Computed values

- YCrCoSi2 (P4/nmm, no. 129): r²SCAN ρ 5.45 g/cm^3, E_compound − E_competing phases 11 meV atom⁻¹, cohesion energy 4.99 eV atom⁻¹, density of states at the Fermi level 0.33 per eV per atom
- La2YRhO6 (P21/c, no. 14): r2SCAN+rVV10 ρ 7.11 g/cm^3, E_compound − E_competing phases 17 meV atom⁻¹, cohesion energy 6.69 eV atom⁻¹